Computed values

According to r2SCAN meta-GGA, Ca4PtO6 in R-3c has a highest phonon frequency of 647 cm-1, a highest longitudinal phonon frequency at gamma of 647 cm-1, a mean phonon frequency of 316 cm-1, a Debye temperature of the mean phonon frequency of 605 K, a widest phonon gap of 34 cm-1 and a zero point energy of 58.7 meV/atom.

According to r2SCAN meta-GGA, Nd2AuP2O in C2/m (remark: has imaginary modes; may be too low, without LO-TO splitting) has a highest phonon frequency of 461 cm-1.

At the r2SCAN meta-GGA level, AgTiF5 in C2/c shows a highest phonon frequency of 746 cm-1, a highest longitudinal phonon frequency at gamma of 746 cm-1, a mean phonon frequency of 258 cm-1, a Debye temperature of the mean phonon frequency of 496 K, a widest phonon gap of 0 cm-1 and a zero point energy of 48.0 meV/atom.

At the r2SCAN+rVV10 level, Rb2AgVS4 in Fddd shows a highest phonon frequency of 482 cm-1, a mean phonon frequency of 182 cm-1, a Debye temperature of the mean phonon frequency of 349 K, a widest phonon gap of 108 cm-1, a zero point energy of 33.8 meV/atom and an isochoric specific heat at 298 K of 0.398 J/(g K).

According to r2SCAN+rVV10, vacancy-ordered double perovskite Rb2PdI6 (remark: has imaginary modes; may be too low, without LO-TO splitting) has a highest phonon frequency of 203 cm-1.

At the r2SCAN meta-GGA level, LaScGe in I4/mmm shows a highest phonon frequency of 254 cm-1, a mean phonon frequency of 132 cm-1, a Debye temperature of the mean phonon frequency of 254 K, a widest phonon gap of 0 cm-1, a zero point energy of 24.6 meV/atom and an isochoric specific heat at 298 K of 0.281 J/(g K).

At the r2SCAN meta-GGA level, IrBiP in P2_1/c shows a highest phonon frequency of 454 cm-1, a mean phonon frequency of 200 cm-1, a Debye temperature of the mean phonon frequency of 383 K, a widest phonon gap of 93 cm-1, a zero point energy of 37.2 meV/atom and an isochoric specific heat at 298 K of 0.157 J/(g K).

At the r2SCAN meta-GGA level, La3Sb5O12 in I-43m shows a highest phonon frequency of 697 cm-1, a highest longitudinal phonon frequency at gamma of 683 cm-1, a mean phonon frequency of 288 cm-1, a Debye temperature of the mean phonon frequency of 553 K, a widest phonon gap of 23 cm-1 and a zero point energy of 53.6 meV/atom.

According to r2SCAN+U, Na3Fe(PO4)2 in C2/c has a highest phonon frequency of 1176 cm-1, a mean phonon frequency of 432 cm-1, a Debye temperature of the mean phonon frequency of 828 K, a widest phonon gap of 314 cm-1, a zero point energy of 80.3 meV/atom and an isochoric specific heat at 298 K of 0.782 J/(g K).

At the r2SCAN meta-GGA level, MgZn2F6 in P4_2/mnm shows a highest phonon frequency of 554 cm-1, a highest longitudinal phonon frequency at gamma of 554 cm-1, a mean phonon frequency of 279 cm-1, a Debye temperature of the mean phonon frequency of 536 K, a widest phonon gap of 0 cm-1 and a zero point energy of 51.9 meV/atom.

At the r2SCAN+rVV10 level, Ba2SeF2 in I4/mmm shows a highest phonon frequency of 362 cm-1, a highest longitudinal phonon frequency at gamma of 362 cm-1, a mean phonon frequency of 156 cm-1, a Debye temperature of the mean phonon frequency of 299 K, a widest phonon gap of 29 cm-1 and a zero point energy of 29.0 meV/atom.

At the r2SCAN meta-GGA level, Y3NbO7 in C222_1 shows a highest phonon frequency of 863 cm-1, a highest longitudinal phonon frequency at gamma of 863 cm-1, a mean phonon frequency of 335 cm-1, a Debye temperature of the mean phonon frequency of 643 K, a widest phonon gap of 24 cm-1 and a zero point energy of 62.3 meV/atom.